an O vacancy with 2 La in place of 2 Hf beside it near the interface of amorphous HfO2 on monolayer MoS2, 1.1 Å into the amorphous HfO2 from interface 1 / HSE06+D3(BJ) (remark: one site in one model; shallow levels aren't counted; the defect moves or rebonds away from this site; a nearby site is lower; a lower state of another sort isn't counted; includes a wider rearrangement of the stack) / stable charge with the Fermi level at the VBM of monolayer MoS2 2 e / stable charge with the Fermi level at the CBM of monolayer MoS2 0.00 e
complex of one oxygen vacancy and 2 hydrogen atoms near the interface of amorphous Al<sub>2</sub>O<sub>3</sub> on single-layer MoS<sub>2</sub>, in the amorphous Al<sub>2</sub>O<sub>3</sub>, 1.5 Å away from interface 1 / HISS (remark: one site in one model; shallow levels aren't counted; the passivant doesn't stay bonded at the defect; includes a wider rearrangement of the stack) / stable charge with the Fermi level at the VBM of monolayer MoS2 4 e / stable charge with the Fermi level at the CBM of monolayer MoS2 2 e